First-principles data

- amorphous Ga₂O₃, O atom (bonded to 3 Ga at 1.85 to 1.91 Å), defect-free, melt-quenched sample 8: HSE06 on r²SCAN geometries (remark: such values missed their lab check; a learned potential made the glass) quadrupole coupling C_Q of ¹⁷O 4.94 MHz
- baddeleyite (zirconium(IV) oxide), Cl_O-Fᵢ, charge -1, spin 1/2, on the O site with 3 Zr at a mean 2.09 Å, about C1 symmetry, nucleus: Zr with 7 O at 2.06 to 2.28 Å, 3.16 Å from the atom with the most spin: r²SCAN on HSE06 geometries (remark: hardly checked against measurements for such a metal; the orbital term is left out, and may be large; the isotropic part lacks core polarization; in a test radical the isotropic part was over 25% off the all-electron value) axial ⁹¹Zr hyperfine coupling b (A∥ = a + 2b) -5.00 MHz
- protonolysis reaction Zn(C₂H₅)₂ + (CH₃)₃CNH₂ → Zn((CH₃)₃CNH)(C₂H₅) + C₂H₆ in the gas phase: transition-state theory with Eckart tunneling on r²SCAN-D4//ωB97X-D3(BJ) (remark: the same calculation in ωB97M-V missed its lab check on rates) log10 of the rate constant in cm³ molecule⁻¹ s⁻¹ (100 °C, high-pressure limit) -24.9, log10 of the rate constant in cm³ molecule⁻¹ s⁻¹ (200 °C, high-pressure limit) -23.1, log10 of the rate constant in cm³ molecule⁻¹ s⁻¹ (300 °C, high-pressure limit) -21.8, log10 of the rate constant in cm³ molecule⁻¹ s⁻¹ (400 °C, high-pressure limit) -20.8
- polar orthorhombic hafnium(IV) oxide (space group Pca2₁), C_O-C_O, charge +1, at a 4-fold site of O, C1 symmetry, local vibrational mode: the only one, mainly a stretch of C-C: PBEsol at r²SCAN's lattice (remark: its lab check passed, but had no case like this) harmonic wavenumber 1552 cm-1
- α-cristobalite SiO₂(101) with 4.9 Q³ silanols/nm², S atom (in C8H19MoN2S; bonded to H and Mo; accepting an H bond from O) of the adsorbed product of the step O-Mo(NtBu)2(NMe2)* + H2S → O-Mo(NtBu)2(SH)* + HNMe2 (earlier: Mo(NtBu)2(NMe2)2 binds at O-H and loses NMe2 as HNMe2), adsorbed at an areal density of 0.61/nm²: r²SCAN on r²SCAN+rVV10 geometries (remark: the product may have lower forms) Bader charge of S (ground state) -0.42 e, Bader charge of S (with the core hole, counting its charge) -0.28 e, adsorbate's gain of Bader electrons with the core hole (which overstates the charge transfer) 0.15
- Zn 4-atom cluster supported on TiN(111) with a complete NH layer occupying the next layer of N sites, unreacted with the surface: r²SCAN+rVV10 (remark: this method missed its lab check; an idealized termination) energy of the heaped or upright form less the flat-lying form -0.71 eV
- reaction Rh(EtCp)(cod)* → Rh(cyclo[C(CHCH3)CHCHCHCH])(cod)* + H* on Rh(211) precovered with 7.9 NH per nm², 1.78 nm² cell, cod: 1,5-cyclooctadiene: RPBE//rev-vdW-DF2 (remark: the reactant is unbound in this method, so this means little) activation barrier from the adsorbed reactant 0.59 eV
- clean (100) surface of NiO, reaction Ni* + 2 Htfac(g) → Ni vacancy holding 2 H + Ni(tfac)2(g) (tfac = trifluoroacetylacetonate) at a top Ni atom (originally bonded to 5 O), 1.38 nm² supercell: HSE06-D3(BJ)//r²SCAN+rVV10 (remark: r2SCAN+rVV10 missed its lab check on which materials etch; another spin state is close in energy) overall reaction energy per atom removed 0.37 eV
- w-aluminium nitride, Be_Al-S_N, lowest-energy configuration for each charge state: HSE (remark: not checked against measurements) transition level above the valence band top at a hydrostatic volume change of -1.5% (+1/0) 0.243 eV, transition level above the valence band top at a hydrostatic volume change of +1.5% (+1/0) 0.358 eV, transition level above the valence band top at -2% biaxial strain in the (001) plane (+1/0) 0.354 eV, transition level above the valence band top at +2% biaxial strain in the (001) plane (+1/0) 0.216 eV, transition level above the valence band top at -1% strain under uniaxial stress along [100] in the most favourable orientation (+1/0) 0.320 eV, transition level above the valence band top at +1% strain under uniaxial stress along [100] in the most favourable orientation (+1/0) 0.286 eV
- WO₂Cl₂* → WO₂Cl* + Cl* on O-precovered, Si-terminated tetragonal WSi₂(112) (12.9 O/nm²), supercell area of 1.24 nm²: harmonic transition-state theory on r²SCAN+rVV10//rev-vdW-DF2 (remark: the same calculation in rev-vdW-DF2 missed its lab check on clean surfaces' barriers; the surface itself rearranges; may include a further rebuilding of the surface; any barrier to entering the layer is left out) log10 of the reaction probability per collision from the gas (300 °C, if the layer doesn't block it) -3.8
- amorphous In-Ga oxide (In:Ga = 1:1), H atom (neighbours In at 1.80 Å (which has 4 O), In at 2.02 Å (4 O); nearest O at 2.69 and 2.76 Å) at an O vacancy holding two H (charge 0; as two H on metals; the missing O was bonded to 3 In and 1 Ga; nearest metals In at 1.9 Å, In at 2.1 Å, Ga at 2.4 Å, In at 2.5 Å and In at 3.9 Å): HSE06 on r²SCAN geometries (remark: such values missed their lab check, which had only other elements; a learned potential made the glass) quadrupole coupling C_Q of ²H 0.065 MHz, field-gradient asymmetry η 0.24
- gas-phase reaction HfCpCl3 + Si(CH3)(OSiH3)3 → Hf(CH3)CpCl2 + SiCl(OSiH3)3, second reactant: a molecular model of a methyl; surface modeled: a low-k organosilicate: ωB97X-D3(BJ) reaction entropy at 298 K and 1 bar 13.6 J/(mol K)